{"compound": "SrCl2", "space_group": "Pnnm", "system": "on the lattice of CaCl2", "measured": "unstrained SrCl2 (Fm-3m): band gap 7.5 eV", "method": "PBE0", "calculated energy band gap [eV]": 7.78}